{"formula": "hexagonal Ga₂AlN₃ (gallium aluminum nitride)", "sg": "P6₃mc", "xc": "r²SCAN", "volume [Å³/atom]": 11.1}